{"compound": "VWSe2Te2", "space_group": "P-6m2", "method": "PBE", "remark": "doubtful: it includes the strain energy of another functional's geometry", "energy of formation [eV per atom]": -0.3}
{"compound": "Sr2Ir2O5", "space_group": "P4/mmm", "method": "LAK", "remark": "doubtful: it includes the strain energy of another functional's geometry", "energy of formation [eV per atom]": -1.7}
{"compound": "D022 NbAl3", "space_group": "I4/mmm", "method": "r2SCAN+rVV10", "energy of formation [eV per atom]": -0.5}
{"compound": "MgLaLuO4", "space_group": "I4mm", "method": "MS2", "remark": "doubtful: it includes the strain energy of another functional's geometry", "energy of formation [eV per atom]": -3.1}
{"compound": "Mo2CuAl5", "space_group": "P4/mmm", "method": "r²SCAN", "remark": "doubtful: it includes the strain energy of another functional's geometry", "energy of formation [eV per atom]": -0.3}
{"compound": "Zr2NbHfSi4", "space_group": "Pm", "method": "PBEsol", "remark": "doubtful: it includes the strain energy of another functional's geometry", "energy of formation [eV per atom]": -0.9}
{"compound": "WMoB4", "space_group": "P-6m2", "method": "PBEsol", "energy of formation [eV per atom]": -0.4}
{"compound": "In4GaP5", "space_group": "I-4m2", "method": "PBE", "energy of formation [eV per atom]": -0.3}
{"compound": "ScAg2Cd", "space_group": "Fm-3m", "method": "PBE", "energy of formation [eV per atom]": -0.2}
{"compound": "cubic ZrO2", "method": "PBEsol", "energy of formation [eV per atom]": -3.5, "experiment": "ZrO2 (phase not stated): formation enthalpy = -1100.8 kJ/mol (298 K)"}
{"compound": "Cs2AgSbI6 double perovskite", "method": "LAK", "energy of formation [eV per atom]": -1.1}
{"compound": "ZrTi5N4O6", "space_group": "Cm", "method": "MACE-MPA-0+D3(BJ) (machine-learned potential)", "energy of formation [eV per atom]": -2.5}
{"compound": "CuAlO2", "space_group": "P4/mmm", "method": "optB88-vdW", "remark": "doubtful: it includes the strain energy of another functional's geometry", "energy of formation [eV per atom]": -1.6}
{"compound": "B4N3As", "space_group": "P-6m2", "method": "r2SCAN+D3(BJ)", "remark": "doubtful: it includes the strain energy of another functional's geometry", "energy of formation [eV per atom]": 0.1}
{"compound": "HfSnTi2O8", "space_group": "P2", "method": "LDA", "remark": "doubtful: it includes the strain energy of another functional's geometry", "energy of formation [eV per atom]": -3.1}
{"compound": "InGaSe2", "space_group": "P-6m2", "method": "PBE+D3(BJ)", "energy of formation [eV per atom]": -0.5}